Calculated properties

We ran r²SCAN+rVV10 on Ba₈BiSb₃At₄ (R3̄m) and found that its volume is 46.8 Å³/atom.
When FePtCu (Imm2) is calculated with r²SCAN, the volume is 13.2 Å³/atom.
When Ca₂PdPtSn₄ (Amm2) is calculated with r²SCAN, the volume is 23.2 Å³/atom.
When ZrRhCu₄ (F4̄3m) is calculated with r²SCAN, the volume is 13.2 Å³/atom.